bare Mo(110) surface versus an amorphous Si3N4 surface with 4.3 NH2 per nm² and 4.3 NH per nm², initial uptake of bis(acetylacetonato)dioxomolybdenum after the inhibitor (dimethylamino)trimethylsilane (100 Pa; a layer with a one-molecule gap in each cell wherever it stays), partial pressure of the precursor: 10 Pa
functional: transition-state theory on r2SCAN+rVV10 (no better than guessing on published processes)
remark: this method missed its lab check on sticking probabilities; first steps on ideal surfaces, not a film's selectivity; one patch of a glass that a learned potential made; the slab has a lower form; this approach missed its lab check on selectivity; uptake on Mo(110) may be too high; uptake on Si3N4 may be too low
base-10 logarithm of the uptake rate on Mo(110) relative to Si3N4 at 150 °C: 1.2
base-10 logarithm of the uptake rate on Mo(110) relative to Si3N4 at 250 °C: 2.2
base-10 logarithm of the uptake rate on Mo(110) relative to Si3N4 at 350 °C: 3.0